First-principles data

According to PBEsol, the (112̄0) surface of NiRhBa₂ in R3m, no. 160 (4.2-Å-thick slab) has a γ_surf of 0.70 J/m².
According to HSE06, the (010) surface of MoWGe₄ in Cmmm, no. 65 (16.4-Å-thick slab) (remark: doubtful: it includes the strain energy of another functional's geometry) has a γ_surf of 1.84 J/m².
According to BEEF-vdW, the (101̄0) surface of Sn₃PtRu₂Mg₃ in P6̄2m, no. 189 (6.5-Å-thick slab) (remark: doubtful: it includes the strain energy of another functional's geometry) has a γ_surf of 1.16 J/m².
According to MACE-MPA-0 (machine-learned potential), the (100) surface of La3Cu2Sn2 in Immm (6.6 Å film) has a γ_surf of 0.90 J/m².
According to HSE06, the (110) surface of Pd₅Zr₃ in P4/mmm, no. 123 (12.2-Å-thick slab) (remark: doubtful: it includes the strain energy of another functional's geometry) has a γ_surf of 1.53 J/m².
At the HSE06 level, the (110) surface of FrPbSb in C2/m (8.6 Å film) (remark: doubtful: it includes the strain energy of another functional's geometry) shows a γ_surf of 0.24 J/m².
At the r2SCAN level, the (010) surface of YHf5N6 in C2/m (4.8 Å film) shows a γ_surf of 3.37 J/m².
According to PBEsol, the (100) surface of Zn₃SSeTe in Imm2, no. 44 (6.0-Å-thick slab) has a γ_surf of 0.41 J/m².